We ran r2SCAN on r2SCAN+rVV10 geometries on a surface Si atom (bonded to H, 3 Co and 3 Si; 0.1 Å below the adsorbate-free surface's top heavy atom) beside reacted SiH2(NHtBu)2 (split into C8H21N2Si (on Co and Si) and H (on Co and Si)) on bare CoSi2(111) slab whose topmost trilayer is Si–Co–Si (surface coverage 0.91 nm⁻²) (remark: other products may be lower) and found that its Bader charge on Si in the ground state is 0.91 e and its Bader charge of Si with the core hole (hole charge included) is -0.23 e. When a B_{i} center in α-quartz silicon(IV) oxide (No. 154) (charge +1, atom: Si with 3 O at 1.61 to 1.66 Å and 1 Si at 2.33 Å, 2.4 Å from the defect) is calculated with DFT (r2SCAN) (remark: the vacancy's electrons may be shared out unevenly), the ground-state Bader charge of Si is 2.31 e and the shift in the QTAIM atomic charge of Si from its value in the defect-free crystal is -0.92 e. We ran r2SCAN on r2SCAN+rVV10 geometries on a surface Si atom (bonded to 3 Si, and to In of the adsorbate; level with the adsorbate-free surface's top heavy atom) beside the adsorbed product of the step Si-H* + InMe3 → Si-InMe2* + CH4 on (2×1)-reconstructed Si(100) surface with each dimer atom capped by one H (surface coverage 0.85 nm⁻²) (remark: the product may have lower forms) and found that its Bader charge on Si in the ground state is -0.10 e and its Bader charge of Si with the core hole (hole charge included) is -1.30 e. When a P_{Si} center in disilicon dinitride oxide (Si2N2O) (No. 36) (net charge -1 e) is calculated with DFT (r2SCAN), the Bader atomic charge at a single Si site (distance to defect centre: 3.4 Å) is 3.11 e, the Bader atomic charge at a single O site (distance to defect centre: 3.4 Å) is -1.64 e, the Bader atomic charge at a single N site (distance to defect centre: 3.5 Å) is -2.31 e, the Bader atomic charge at a single Si site (distance to defect centre: 3.6 Å) is 3.11 e, the Bader atomic charge at a single O site (distance to defect centre: 3.9 Å) is -1.64 e and the Bader atomic charge at a single O site (distance to defect centre: 4.0 Å) is -1.64 e. We ran r2SCAN on r2SCAN+rVV10 geometries on a surface Si atom (bonded to 2 Ge, and to 2 O of the adsorbate; 4.3 Å below the adsorbate-free surface's top heavy atom) beside reacted O3 (split into 3 × O (on Si)) on Si0.5Ge0.5(100) passivated with OH on the Si end and H on the Ge end of every dimer, switching sides from one dimer to the next in the row (surface coverage 0.82 nm⁻²) (remark: one random arrangement of the alloy; other products may be lower) and found that its Bader charge on Si in the ground state is 1.89 e and its Bader charge of Si with the core hole (hole charge included) is 1.41 e. When a Si atom (bonded to 2 N and 2 C) of intact adsorbed SiMe2(NMe2)2 on (2×2)-O/Ru(0001) (0.25 ML, hcp hollow) (surface coverage 0.99 nm⁻²) is calculated with r2SCAN on r2SCAN+rVV10 geometries (remark: the hole is probably overscreened in this small cell), the Bader charge of Si with the core hole (hole charge included) is 2.47 e and the Bader electrons gained by the adsorbate upon core-hole creation (overestimates the charge transfer) is 0.43. We ran r2SCAN on r2SCAN+rVV10 geometries on a surface Si atom (bonded to 4 Ni and Si, and to N of the adsorbate; level with the adsorbate-free surface's top heavy atom) beside intact adsorbed N2O on NiSi(010) (clean surface, Pnma indexing, b = shortest axis) (surface coverage 0.89 nm⁻²) (remark: the thin slab distorts; the surface is metastable, as it has a lower form; at best metastable, as a reacted form is lower; a bond of the surface opens) and found that its Bader charge on Si in the ground state is 0.91 e and its Bader charge of Si with the core hole (hole charge included) is 0.17 e. We ran DFT (r2SCAN) on the As_{Si}–O_{i} pair in 4H-carborundum (4H structure, charge state -1, at the silicon site coordinated by 4 carbon atoms at 1.88 to 1.89 Å) and found that its Bader atomic charge at a single Si site (distance to defect centre: 3.0 Å) is 2.79 e, its Bader atomic charge at a single C site (distance to defect centre: 3.1 Å) is -2.28 e, its Bader atomic charge at a single C site (distance to defect centre: 3.3 Å) is -2.71 e, its Bader atomic charge at a single C site (distance to defect centre: 3.4 Å) is -2.70 e, its Bader atomic charge at a single Si site (distance to defect centre: 3.7 Å) is 2.72 e and its Bader atomic charge at a single C site (distance to defect centre: 3.8 Å) is -2.71 e.